{"compound": "ScTaC (01-12)", "space_group": "#156", "method": "r2SCAN+rVV10", "surface energy [J/m²]": 2.1}
{"compound": "Lu15YO16Se8 (40-3)", "space_group": "#8", "method": "r²SCAN", "surface energy [J/m²]": 0.8}
{"compound": "stannite Cu2HgSnSe4 (110)", "space_group": "#121", "method": "r2SCAN+rVV10", "surface energy [J/m²]": 0.5}
{"compound": "Y2AuZn16 (0001)", "space_group": "#160", "method": "r²SCAN", "surface energy [J/m²]": 1.1}
{"compound": "MgIrO4 (10-1)", "space_group": "#14", "method": "r²SCAN", "surface energy [J/m²]": 1.3}
{"compound": "Rb2PtC2 (11-20)", "space_group": "#164", "method": "r2SCAN+rVV10", "surface energy [J/m²]": 0.5}
{"compound": "Hg2Ir2O7", "space_group": "Fd-3m", "system": "(111) surface", "method": "r2SCAN+rVV10", "surface energy [J/m²]": 1.4}
{"compound": "Ti(CO3)2", "space_group": "Pa-3", "system": "(100) surface", "method": "r²SCAN", "surface energy [J/m²]": 0.7}
{"compound": "BaAuSb (10-12)", "space_group": "#194", "method": "r²SCAN", "surface energy [J/m²]": 0.6}
{"compound": "Pd5B2 (311)", "space_group": "#15", "method": "r²SCAN", "surface energy [J/m²]": 1.6}
{"compound": "LaY7Cr8Te8O48 (10-1-2)", "space_group": "#2", "method": "r2SCAN+U", "remark": "may be polar", "surface energy [J/m²]": 1.3}
{"compound": "Cu2ZnSnTe2Se2 (11-1)", "space_group": "#5", "method": "r2SCAN+rVV10", "surface energy [J/m²]": 0.5}
{"compound": "HfPd5 (010)", "space_group": "#12", "method": "r2SCAN+rVV10", "surface energy [J/m²]": 2.1}
{"compound": "HoMgCd (10-11)", "space_group": "#189", "method": "r²SCAN", "surface energy [J/m²]": 1.2}
{"compound": "ordered HfGa1.5Al0.5 (130)", "space_group": "#65", "method": "r²SCAN", "surface energy [J/m²]": 1.6}
{"compound": "La3Pd4Al7 (100)", "space_group": "#12", "method": "r2SCAN+rVV10", "surface energy [J/m²]": 1.3}
{"compound": "Tb5SiSe5", "space_group": "C2/m", "system": "(001) surface", "method": "r2SCAN+rVV10", "surface energy [J/m²]": 0.9}
{"compound": "Ta7Nb", "space_group": "I4/mmm", "system": "(100) surface", "method": "r²SCAN", "surface energy [J/m²]": 2.5}
{"compound": "Pb8Zr4Ti3SnO24 (110)", "space_group": "#107", "method": "r²SCAN", "surface energy [J/m²]": 1.0}
{"compound": "Nd3TaO7", "space_group": "C2221", "system": "(011) surface", "method": "r²SCAN", "surface energy [J/m²]": 0.9}
{"compound": "ThFe2Si2 (103)", "space_group": "#139", "method": "r²SCAN", "surface energy [J/m²]": 1.5}
{"compound": "CuSn2Sb3", "space_group": "Cc", "system": "(13-1) surface", "method": "r2SCAN+rVV10", "surface energy [J/m²]": 0.6}
{"compound": "Sb3S2 (10-14)", "space_group": "#166", "method": "r2SCAN+rVV10", "surface energy [J/m²]": 0.2}
{"compound": "MgAlSi (013)", "space_group": "#62", "method": "r²SCAN", "surface energy [J/m²]": 0.7}